Computed values

| formula | system | functional | displacement of the Ca atom from the lattice site (charge +1) [Å] |
|---|---|---|---|
| cubic Dy2O3 | Ca substituting for Dy (CaDy), on the 8a site with 6 O neighbours at a mean 2.28 Å | DD-RSH-CAM | 0.11 |